r2SCAN run on monoclinic CN2O3Y6 in C2/m, monoclinic finished: CIE L* = 36, CIELAB red-green coordinate a* = 20, b* value = -16, chroma C* = 25
r2SCAN run on trigonal Fe3Mn2V4 in P-3m1, trigonal finished: CIE L* = 76, CIELAB red-green coordinate a* = 2, b* value = -1, chroma C* = 2
r2SCAN run on tetragonal Fe5V in P4/mmm, tetragonal finished: CIE L* = 78, CIELAB red-green coordinate a* = 3, b* value = 0.00, chroma C* = 3
r2SCAN run on monoclinic AlRuTi6 in C2/m, monoclinic finished: CIE L* = 80, CIELAB red-green coordinate a* = 1, b* value = -1, chroma C* = 1
r2SCAN run on Sc4RuRh3 in I4/mmm finished: CIE L* = 72, CIELAB red-green coordinate a* = 7, b* value = 12, chroma C* = 14
r2SCAN run on Tb2Ni3Si5 in Ibam finished: CIE L* = 75, CIELAB red-green coordinate a* = 0.00, b* value = 0.00, chroma C* = 0.00
r2SCAN run on tetragonal CuGa4Y2Zn3 in P-4m2, tetragonal finished: CIE L* = 80, CIELAB red-green coordinate a* = -1, b* value = 2, chroma C* = 2
r2SCAN run on cubic Mn4NbRu in F-43m, cubic finished: CIE L* = 83, CIELAB red-green coordinate a* = 0.00, b* value = 2, chroma C* = 2